DFT results

| formula | case | method | remark | second-moment width √M_2 of the full In, Ga and H ESR hyperfine envelope [mT] | second-moment width √M_2 of the full In, Ga and H ESR hyperfine envelope omitting the nucleus with the largest share of M_2 [mT] | spin-density participation ratio normalised to a cell of about 170 atoms |
|---|---|---|---|---|---|---|
| InGaZnO4 (amorphous, low density, 5.53 g/cm³) | O vacancy holding one H (charge 0; as H on metal; the missing O was bonded to 1 In, 1 Ga and 1 Zn; nearest metals Ga at 1.7 Å, Zn at 2.2 Å, In at 2.3 Å, Ga at 2.8 Å and Ga at 3.3 Å) | HSE06 on r2SCAN geometries | not checked against measurements; a learned potential made the glass; it may ionize in a larger cell; this form is never the stable one in HSE06 | 787.2 | 34.1 | 0.028 |